Simulation summary

r2SCAN meta-GGA predicts that an O atom (bonded to 2 Ga and 1 Zn; to 2 Ga and 2 Zn without the defect; 2.70 Å from the defect) at an O vacancy holding one H (charge +1; as H on metal; the missing O was bonded to 1 In and 2 Ga; nearest metals Ga at 1.9 Å, Ga at 2.1 Å, In at 2.3 Å, Zn at 2.8 Å and Zn at 3.1 Å) in amorphous InGaZnO4 (a-InGaZnO4) (remark: such values missed their lab check; a learned potential made the glass; includes a lasting rearrangement of the glass) has a ¹⁷O NMR quadrupolar coupling parameter C_Q of 4.40 MHz and a quadrupole asymmetry parameter η of 0.65.